Simulation summary

At the r2SCAN meta-GGA level, strontium titanate (SrTiO3) (space group P2_1/m) shows a high-frequency dielectric constant of 3.35, an ε_ionic of 6.54, a refractive index of 1.83, a linear birefringence of 0.068, a normal-incidence reflectance below the band gap of 0.086 and an electronic polarisability of 8.57 Å³ per formula unit. Experiment gives SrTiO3 (Pm-3m) an electronic permittivity of 6.1 (refractive index squared) and a refractive index of 2.49 (average index). Experiment gives SrTiO3 (phase not stated) a size of the birefringence of 0.001 (single crystal, 99% 18O-substituted, ferroelectric, approximate low-temperature maximum, zero field, rotating analyzer). At the HSE06 hybrid DFT level, Pd(O2)F2 (space group P-1) shows a high-frequency dielectric constant of 4.80, a refractive index of 2.19, a linear birefringence of 1.088, a normal-incidence reflectance below the band gap of 0.139 and an electronic polarisability of 8.17 Å³ per formula unit. At the HSE06 hybrid DFT level, MnIn2F6 (manganese indium fluoride) (space group P-1) shows a high-frequency dielectric constant of 3.01, a refractive index of 1.73, a linear birefringence of 0.199, a normal-incidence reflectance below the band gap of 0.072 and an electronic polarisability of 11.9 Å³ per formula unit. According to HSE06 hybrid DFT, AuRhF6 (gold rhodium fluoride) (space group R-3) has a high-frequency dielectric constant of 7.06, a refractive index of 2.66, a linear birefringence of 0.279, a normal-incidence reflectance below the band gap of 0.205 and an electronic polarisability of 16.6 Å³ per formula unit. According to HSE06 hybrid DFT, Ag4SeS (space group P4mm) has a high-frequency dielectric constant of 6.86, a refractive index of 2.62, a linear birefringence of 0.235, a normal-incidence reflectance below the band gap of 0.200 and an electronic polarisability of 22.3 Å³ per formula unit. At the HSE06 hybrid DFT level, magnesium iodate (Mg(IO3)2) (space group P2_1) shows a high-frequency dielectric constant of 3.29, a refractive index of 1.81, a linear birefringence of 0.113, a normal-incidence reflectance below the band gap of 0.084 and an electronic polarisability of 13.9 Å³ per formula unit. At the HSE06 hybrid DFT level, CaVSi4O11 (space group Pna2_1) shows a high-frequency dielectric constant of 2.29, a refractive index of 1.51, a linear birefringence of 0.018, a normal-incidence reflectance below the band gap of 0.042 and an electronic polarisability of 18.7 Å³ per formula unit. According to r2SCAN+U and HSE06, CrSnVO6 (space group P42nm) has a high-frequency dielectric constant of 6.41, an ε_ionic of 29.9, a refractive index of 2.53, a linear birefringence of 0.142, a normal-incidence reflectance below the band gap of 0.188 and an electronic polarisability of 14.6 Å³ per formula unit. At the r2SCAN and HSE06 level, potassium hexafluoroiridate(V) (KIrF6) (space group R-3) shows a high-frequency dielectric constant of 2.37, an ε_ionic of 3.09, a refractive index of 1.54, a linear birefringence of 0.022, a normal-incidence reflectance below the band gap of 0.045 and an electronic polarisability of 8.71 Å³ per formula unit. At the HSE06 hybrid DFT level, Cu3MgScSe4 (copper magnesium scandium selenide) (space group P-43m) shows a high-frequency dielectric constant of 5.97, a refractive index of 2.44, a linear birefringence of 0.000, a normal-incidence reflectance below the band gap of 0.176 and an electronic polarisability of 29.3 Å³ per formula unit. At the HSE06 hybrid DFT level, Sc2V2O7 (space group P-1) shows a high-frequency dielectric constant of 4.74, a refractive index of 2.18, a linear birefringence of 0.362, a normal-incidence reflectance below the band gap of 0.137 and an electronic polarisability of 18.6 Å³ per formula unit. According to HSE06 hybrid DFT, calcium metaphosphate (CaP2O6) (space group P2_1/c) has a high-frequency dielectric constant of 2.50, a refractive index of 1.58, a linear birefringence of 0.018, a normal-incidence reflectance below the band gap of 0.051 and an electronic polarisability of 9.13 Å³ per formula unit. As measured, it has a refractive index of 1.587 (β, at 589 nm, middle principal value). According to r2SCAN meta-GGA, Ba2CaC6O6N6 (space group R-3) has a high-frequency dielectric constant of 3.20, an ε_ionic of 5.04, a refractive index of 1.79, a linear birefringence of 0.310, a normal-incidence reflectance below the band gap of 0.080 and an electronic polarisability of 26.2 Å³ per formula unit. According to r2SCAN meta-GGA, BaTa2F12 (barium tantalum fluoride) (space group P1) has a high-frequency dielectric constant of 2.12, an ε_ionic of 3.99, a refractive index of 1.46, a linear birefringence of 0.020, a normal-incidence reflectance below the band gap of 0.035 and an electronic polarisability of 16.2 Å³ per formula unit. According to r2SCAN and HSE06, Sr3CuIrO6 (strontium copper iridium oxide) (space group C2/c) has a high-frequency dielectric constant of 4.35, an ε_ionic of 7.65, a refractive index of 2.09, a linear birefringence of 0.230, a normal-incidence reflectance below the band gap of 0.124 and an electronic polarisability of 19.1 Å³ per formula unit. At the HSE06 hybrid DFT level, BaGd2PdO5 (barium gadolinium palladium oxide) (space group P4/mbm) shows a high-frequency dielectric constant of 4.77, a refractive index of 2.18, a linear birefringence of 0.096, a normal-incidence reflectance below the band gap of 0.138 and an electronic polarisability of 17.1 Å³ per formula unit. At the r2SCAN meta-GGA level, BiZn2VO6 (bismuth zinc vanadium oxide) (space group P-1) shows a high-frequency dielectric constant of 4.60, an ε_ionic of 10.2, a refractive index of 2.15, a linear birefringence of 0.070, a normal-incidence reflectance below the band gap of 0.133 and an electronic polarisability of 16.9 Å³ per formula unit. At the HSE06 hybrid DFT level, C2H8B2F6LiNO (space group Cmcm) shows a high-frequency dielectric constant of 1.94, a refractive index of 1.39, a linear birefringence of 0.008, a normal-incidence reflectance below the band gap of 0.027 and an electronic polarisability of 10.7 Å³ per formula unit. According to HSE06 hybrid DFT, SrAl3(BO3)4 (space group R32) has a high-frequency dielectric constant of 25.2, a refractive index of 5.02, a linear birefringence of 4.192, a normal-incidence reflectance below the band gap of 0.446 and an electronic polarisability of 39.8 Å³ per formula unit. According to r2SCAN meta-GGA, AlNb3(AsO4)6 (space group R3) has a high-frequency dielectric constant of 3.39, an ε_ionic of 8.73, a refractive index of 1.84, a linear birefringence of 0.026, a normal-incidence reflectance below the band gap of 0.088 and an electronic polarisability of 53.8 Å³ per formula unit. At the HSE06 hybrid DFT level, lithium niobate-type magnesium titanate shows a high-frequency dielectric constant of 4.35, a refractive index of 2.09, a linear birefringence of 0.107, a normal-incidence reflectance below the band gap of 0.124 and an electronic polarisability of 6.42 Å³ per formula unit. As measured, MgTiO3 (geikielite (hexagonal), R-3) has a refractive index of 2.19 (mean index). According to HSE06 hybrid DFT, samarium stannate (Sm2Sn2O7) (space group Fd-3m) has a high-frequency dielectric constant of 3.92, a refractive index of 1.98, a linear birefringence of 0.000, a normal-incidence reflectance below the band gap of 0.108 and an electronic polarisability of 17.2 Å³ per formula unit. At the r2SCAN meta-GGA level, Sr6HfO8 (strontium hafnium oxide) (space group Fm-3m) shows a high-frequency dielectric constant of 3.36, an ε_ionic of 9.99, a refractive index of 1.83, a linear birefringence of 0.000, a normal-incidence reflectance below the band gap of 0.087 and an electronic polarisability of 27.4 Å³ per formula unit. At the HSE06 hybrid DFT level, hexagonal potassium bismuthide (space group P6_3/mmc) shows a high-frequency dielectric constant of 7.30, a refractive index of 2.70, a linear birefringence of 0.148, a normal-incidence reflectance below the band gap of 0.211 and an electronic polarisability of 28.5 Å³ per formula unit.